Calculated properties

r²SCAN with HSE06 band edges predicts that a native Cr interstitial in AgBiCr2O8 (I-4, tetragonal) (chemical potentials set by the host's decomposition products) (remark: further charges may be stable; By its imaginary polar vibration the perfect crystal would distort at 0 K, and these numbers are for the undistorted form) has a ΔE_f(q = +6) with the Fermi energy at the VBM of -5.26 eV, a ΔE_f(q = +5) with the Fermi energy at the VBM of -5.19 eV, a ΔE_f(q = +4) with the Fermi energy at the VBM of -3.67 eV, a ΔE_f(q = +3) with the Fermi energy at the VBM of -2.43 eV, a ΔE_f(q = +2) with the Fermi energy at the VBM of -1.07 eV and a ΔE_f(q = +1) with the Fermi energy at the VBM of 0.66 eV.
DFT-r2SCAN predicts that the (311) surface plane of C15 TaV2 (terminated by half a plane of V over Ta) has an outward relaxation of surface V atoms relative to the slab center of -0.18 Å.
r²SCAN with HSE06 band edges predicts that Li on Sr's site in SrAs2O6 (P-31m) (in the growth that favours it most) has a midgap formation energy of 0.83 eV.
DFT-HSE06 gives the (001) surface of sarcopside-type Ni3(PO4)2 (P21/c) (ending in Ni over O, from the bulk band edges) an electron affinity χ of 1.94 eV.